Calculated properties

Q: What does r2SCAN+rVV10 give for Nb3Te4S2 (C2/m)?
A: The heat of formation is -0.8 eV per atom.

Task: estimate the r2SCAN+rVV10 result for Y3MgIn3Te8 (R-3m).
Answer: heat of formation -1.0 eV per atom

Task: estimate the r2SCAN+rVV10 result for Rb2Tb2ZrS6 (C2/m).
Answer: heat of formation -2.1 eV per atom

Q: What does r²SCAN give for Hf3Zr3RhBi2 (P-62m)?
A: The heat of formation is -0.5 eV per atom.